Q: What does DD-RSH-CAM give for a niobium-on-gallium substitution (Nb_Ga) in gallium aluminum phosphide Ga₃AlP₄ (P4̄3m) (alloy with an ordered atomic arrangement)?
A: The PL band width W(300 K) for electron capture by the +1 state is 0.22 eV.

Task: estimate the HSE06 hybrid DFT result for interstitial nickel (Niᵢ) in B-niobia (remark: a lower state may be missing; a charge may not be stable; this method missed its lab check on levels).
Answer: PL band width W(300 K) for electron capture by the +3 state 0.76 eV

Task: estimate the DD-RSH-CAM result for an antimony-on-gallium substitution (Sb_Ga) in luzonite Ga₃AlAs₄ (alloy with an ordered atomic arrangement).
Answer: PL band width W(300 K) for electron capture by the +2 state 0.25 eV